Cr3Si-type SnMo₃, after r2SCAN structural relaxation by r2SCAN + spin-orbit coupling + Boltzmann transport with a constant mean free path (remark: the same calculation in r2SCAN missed its lab check; the mean Hall coefficient's sign depends on the scattering that is assumed) => ordinary weak-field Hall coefficient at 295 K (negative if electron-like) -0.156 ×10⁻¹⁰ m³/C
reaction Ir(CH2CHCHCH2)Cp(g) + 5/8 CH3OH(g) → Ir(s) + 9/4 CH2CHCHCH2(g) + 5/8 CO(g) by ωB97M-V with measured sublimation enthalpies (remark: this method missed its lab check) => reaction enthalpy at 298 K 0.47 eV
(001)Si/HfO₂ structure, O atom (bonded to 1 Si at 1.61 Å and 1 Hf at 1.98 Å with an angle of 171°; 1.0 Å into the amorphous HfO2 from the interface) in a stack by PBEsol ΔSCF on HSE06 geometries (remark: atoms' shifts narrowly missed their lab check; one small model of the interface) => core-level O 1s binding-energy shift (relative to the mean line inside the amorphous HfO2) -0.05 eV, initial-state part of the O 1s shift (relative to the mean line inside the amorphous HfO2) -0.07 eV, final-state (screening) part of the O 1s shift (relative to the mean line inside the amorphous HfO2) 0.02 eV
diamond cubic Si (Fd3̄m, #227), C interstitial next to the H interstitial, charge state +1, Cs symmetry by PBEsol at r2SCAN's lattice => bond length C-H (at the defect, 64-site cell, one k-point) 1.114 Å
a-SiO₂ slab with 4.1 surface OH per nm², reaction Mo(CO)6 → Mo(CO)5* + CO at a full inhibitor layer of butyltrihydroxysilane (bound by Si(nBu)(OH)3 + H* → SiC4H11O2* + H2O; 2.8 per nm²), less one molecule per cell,, 10 Pa gas pressure, 1.45 nm² cell by transition-state theory on ωB97M-V//r2SCAN+rVV10 (remark: not checked against measurements; an unconfirmed saddle; one patch of a glass that a learned potential made; the separated products may be too high; the slab has a lower form; with estimated vibrations) => log10 of the net rate per site in s⁻¹, ignoring competing reactions (150 °C) -6.9, log10 of the net rate per site in s⁻¹, ignoring competing reactions (250 °C) -5.7, log10 of the net rate per site in s⁻¹, ignoring competing reactions (350 °C) -4.9
wurtzite BeO, O monovacancy, charge +2, atom: Be with 3 O at 1.54 to 1.55 Å, 2.1 Å from the defect by r2SCAN ΔSCF (remark: such values missed their lab check, which had only other elements) => core-level Be 1s binding-energy shift (relative to the perfect crystal) 1.81 eV, initial-state part of the Be 1s shift (relative to the perfect crystal) 1.57 eV, final-state (screening) part of the Be 1s shift (relative to the perfect crystal) 0.24 eV
non-crystalline InGaZnO₄, O atom (neighbours Zn at 1.93 Å (which has 5 O), Zn at 1.99 Å (4 O), In at 2.09 Å (6 O), Zn at 2.33 Å (5 O)), quenched structure 5, no defects, broadening of 1 eV, energy axis shifted so the ZnO peak matches experiment by LAK with a full core hole on r2SCAN geometries (remark: such values missed their lab check; a learned potential made the glass) => onset of the O K-edge absorption (where the cross-section reaches 0.25 Mb) 531.74 eV, centroid of the O K-edge absorption (over 528 to 548 eV) 538.38 eV, peak energy of the O K-edge absorption (1st of 3 peaks) 534.6 eV, peak energy of the O K-edge absorption (2nd of 3 peaks) 538.1 eV, peak energy of the O K-edge absorption (3rd of 3 peaks) 541.6 eV
SiF₄ on Mo(110) by r2SCAN+rVV10//rev-vdW-DF2 (remark: the same calculation in rev-vdW-DF2 missed its lab check) => adsorption energy (negative if bound) -0.32 eV, formation energy (against HF(g), SiH4(g) and H2(g)) -5.86 eV
clean TiN(100), MoF6 adsorbed on a full inhibitor layer of aniline (bound by aniline → C6H6N* + ½ H2; 4.5 per nm²), A = 1.78 nm² per cell by transition-state theory on optB88-vdW//r2SCAN+rVV10 (remark: not checked against measurements; it binds more strongly between the inhibitors; the adsorbed precursor is ionized, so this holds only at about one per cell; with estimated vibrations) => Arrhenius activation energy of molecular desorption (400 °C) 0.96 eV, log10 of the rate constant of molecular desorption in s⁻¹ (250 °C) 6.0, log10 of the rate constant of molecular desorption in s⁻¹ (400 °C) 8.1, log10 of the rate constant of molecular desorption in s⁻¹ (550 °C) 9.4
BCl(NH₃) → BCl + NH₃ (gas phase) by CCSD(T)//ωB97X-D3(BJ) (remark: not checked against measurements) => bond dissociation energy at 0 K 0.15 eV
beta-SiC, Pt incorporated on the Si sublattice, q = +2 by HSE06 hybrid DFT (remark: from a small supercell, whose images affect the defect strongly) => distance from Pt to C (the 4 nearest C) 1.99 Å, stretching force constant between Pt and C (the 4 nearest C) 9.8 eV/Å²
reaction Ni(EtCp)2* → Ni(cyclo[C(CHCH3)CHCHCHCH])(EtCp)* + H* on Ni/Si-terminated NiSi(111) by rev-vdW-DF2 (remark: this method missed its lab check) => activation barrier from the adsorbed reactant 0.95 eV, energy of the transition state relative to the gas-phase reactant -1.20 eV
acetylacetone (enol) adsorbed on bare rutile SnO2(110), coverage 0.78 per nm², reacted: split into C5H7O2 (on Sn) and H (on O), 1 O-H bond opened by rev-vdW-DF2//r2SCAN+rVV10 (remark: depends on the slab's thickness; other products may be lower) => reactive adsorption energy from the gas (negative if exothermic) -2.56 eV
surface reaction MoO₂(NH₂)(ads) → MoO₂(ads) + NH₂(ads) on Mo/N-terminated β-Mo₂N(001) by r2SCAN+rVV10//rev-vdW-DF2 (remark: the same calculation in rev-vdW-DF2 missed its lab check) => activation barrier from the adsorbed reactant 0.65 eV
F-terminated amorphous Al₂O₃ (7.2 F nm⁻²), intact adsorbed MoF6, coverage 0.90 × 10¹⁴ cm⁻² by r2SCAN on r2SCAN+rVV10 geometries (remark: one small patch, and a learned potential made the glass; the surface is metastable, as it has a lower form; at best metastable, as a reacted form is lower) => shift of the vacuum level by the adsorbate (relative to the adsorbate-free surface) -0.88 eV
zinc-blende InP, Au incorporated on the In sublattice, charge state -2, free-carrier scattering neglected, defect concentration 1 × 10²⁰ cm⁻³ by PBEsol (partly with r2SCAN force constants) + T-matrix and Boltzmann transport (remark: the same calculation in r2SCAN missed its lab check on dopants that give free carriers; the defect's scattering is probably a little low) => reduction of the lattice thermal conductivity at 300 K 62 %, added thermal resistivity at 300 K 32 m K/kW
gas-phase electron-impact dissociative ionization Ir(CO)(PF₃) + e⁻ → PF₃⁺ + Ir(CO) + 2e⁻ by ωB97M-V//ωB97X-D3(BJ) (remark: not checked against measurements) => thermochemical threshold energy at 0 K 13.23 eV
Ru(EtCp)2 adsorbed on bare Ni(111), coverage 1.20 per nm², intact by r2SCAN+rVV10 (remark: partly dissociated, with a bond stretched by over 18%) => shortest bond from adsorbate Ru to surface Ni 2.43 Å, shortest bond from adsorbate C to surface Ni 1.99 Å, largest change in Ru-C bond length on adsorption 2.235 Å, largest change in C-C bond length on adsorption 0.072 Å, largest change in C-H bond length on adsorption 0.023 Å
gas-phase ligand exchange Si(CH3)3(N(CH3)2) + Al(CH3)3 → Si(CH3)4 + Al(N(CH3)2)(CH3)2 by r2SCAN-D4//ωB97X-D3(BJ) (remark: not checked against measurements) => reaction enthalpy at 298 K -45.4 kJ/mol
In-Zn-O in the amorphous phase (In:Zn at. ratio 1:1), O atom (bonded to 3 In and 1 Zn; 3.39 Å from the defect) at interstitial H (charge -1; as a hydroxyl; nearest metals In at 2.6 Å, In at 2.6 Å, Zn at 2.7 Å, In at 2.7 Å and In at 2.9 Å) by r2SCAN meta-GGA (remark: such values missed their lab check; a learned potential made the glass; it may ionize in a larger cell; metals trap two of the electrons, and in HSE06 such forms are almost never as stable as charge +1) => quadrupole coupling C_Q of ¹⁷O 2.17 MHz, field-gradient asymmetry η 0.32
gas-phase reaction HfCl3(OEt) → HfHCl3 + MeCHO by transition-state theory on ωB97M(2)//PBE0-D3(BJ) (remark: not checked against measurements; the saddle lies below the separated products) => log10 of the high-pressure rate constant in s⁻¹ (200 °C) -11.4, log10 of the high-pressure rate constant in s⁻¹ (300 °C) -6.5, log10 of the high-pressure rate constant in s⁻¹ (400 °C) -3.5
Al/Ni-terminated NiAl(110) with adsorbed CH₃C(CH)N by RPBE//rev-vdW-DF2 (remark: the same calculation in rev-vdW-DF2 missed its lab check) => formation energy (against CH4(g), NH3(g) and H2(g)) 4.56 eV
the reactant complex of the gas-phase protolysis NiCl2 + HCOOH → Ni(HCOO)Cl + HCl, triplet by ωB97X-D3(BJ) => Ni-Cl distance (bond that the reaction breaks) 2.18 Å, Ni-Cl Mayer bond order (bond that the reaction breaks) 0.83, H-O distance (bond that the reaction breaks) 1.00 Å, H-O Mayer bond order (bond that the reaction breaks) 0.85, Ni-O distance (bond that the reaction forms) 2.00 Å, Ni-O Mayer bond order (bond that the reaction forms) 0.38
an O vacancy holding two H in amorphous In-Ga-Zn oxide (In:Ga:Zn = 1:1:4), 6 sampled sites that can trap electrons, Fermi level at the conduction band minimum by HSE06 hybrid DFT (remark: a learned potential made the glass; not checked against measurements) => share of sites whose stable charge is +2 100 %
polar orthorhombic (Pca21) Hf0.75Zr0.25O2 with Sr on 3.12% of the cation sites and compensating vacancies on 1.56% of the O sites, stress-free, one quasi-random Hf23Zr8SrO63 cell, single domain, axis 1 the long one and 3 along the polarization as counted from fluorite by r2SCAN meta-GGA (remark: not checked against measurements) => piezoelectric constant e33 -1.31 C/m², piezoelectric constant e31 -1.70 C/m², piezoelectric constant e32 -1.63 C/m², piezoelectric constant e15 -0.30 C/m², piezoelectric constant e24 0.57 C/m²
180° ferroelectric domain wall parallel to (010) in the polar orthorhombic (Pca2_1) phase of Hf₀.₉₈₂Si₀.₀₁₈O₂, wall type with switched tetragonal distortion and zero relative shift of the polar layers, equivalent locally to Pbca, one random distribution of the cations, 168 sites in the model by LDA on r2SCAN+rVV10 geometries (remark: not checked against measurements) => wall energy -41 mJ/m²
HBr adsorbed on the clean In₀.₅Ga₀.₅As(110) surface, coverage 0.69 per nm², reacted: split into Br (on In) and H (on As), 1 Br-H bond opened by r2SCAN+rVV10 (remark: this method missed its lab check; the alloy is an ordered stand-in; other products may be lower) => reactive adsorption energy from the gas (negative if exothermic) -1.37 eV
reaction SnCl₂Br₂(g) + e⁻ → SnCl₂Br⁺(g) + Br⁻(g) + e⁻ by B2GP-PLYP-D3(BJ)//ωB97X-D3(BJ) (remark: not checked against measurements) => thermochemical threshold energy at 0 K 8.26 eV
surface reaction CH₂CCH_ads → CH₂C_ads + CH_ads at the Al/Sc-terminated (111) surface of Al₃Sc by harmonic transition-state theory on optB88-vdW//rev-vdW-DF2 (remark: the same calculation in rev-vdW-DF2 missed its lab check on barriers) => log10 of the forward rate constant in s⁻¹ (200 °C) 4.4, log10 of the forward rate constant in s⁻¹ (300 °C) 6.0, log10 of the forward rate constant in s⁻¹ (400 °C) 7.1, log10 of the backward rate constant in s⁻¹ (300 °C, per site at unit coverages) 6.4
the reaction CO2* → CO* + O* on Co(0001) by harmonic transition-state theory on r2SCAN+rVV10//rev-vdW-DF2 (remark: the same calculation in rev-vdW-DF2 missed its lab check on barriers) => log10 of the forward rate constant in s⁻¹ (200 °C) 10.8, log10 of the forward rate constant in s⁻¹ (300 °C) 10.8, log10 of the forward rate constant in s⁻¹ (400 °C) 10.8, log10 of the backward rate constant in s⁻¹ (300 °C, per site at unit coverages) 2.8, log10 of the reaction probability per collision from the gas (300 °C) -1.2
hexagonal MoC (P6̄m2, #187), 1/3[21̄1̄0](011̄1) slip by LDA on r2SCAN geometries (remark: not checked against measurements) => unstable stacking fault energy (also relaxed sideways) 2508 mJ/m²
contact between two (001) faces of ZrSi₂ in the C49 structure with 7.3 fluorine atoms per square nanometer in between, bottom layer named first, in-plane close-packed directions parallel by RPBE (remark: the same calculation in r2SCAN missed its lab check; an idealized interface; the parted faces rebuild; a lower structure may exist) => work of separation (at the weakest cut) 0.56 J/m²